First-principles data

monoclinic iron germanide Fe$_{9}$Ge (C2/m) was studied in PET-OMat-S (machine-learned potential), where its shear modulus (Hill average) equals 73.90 GPa, its Young's modulus (Hill average) equals 188.3 GPa, its Poisson's ratio (Hill average) equals 0.274, its longitudinal speed of sound in a polycrystal equals 5.375 km/s, its transverse speed of sound in a polycrystal equals 2.999 km/s and its elastic Debye temperature equals 438.8 K.
Within DFT-r2SCAN, monoclinic RhPt$_{5}$ intermetallic (C2/m) is found to have a lowest optical phonon at the zone centre (negative if imaginary) of 65.81 cm⁻¹.
monoclinic potassium lanthanum niobium oxide KLa$_{2}$NbO$_{6}$ (C2/m) ((010) biaxial strain, ε = +3%) was studied in r2SCAN+D3(BJ), where its calculated band gap equals 4.10 eV.
monoclinic calcium magnesium nitride CaMg$_{5}$N$_{4}$ (C2) was studied in DFT-PBEsol, where its mean electron effective mass equals 0.17 electron masses.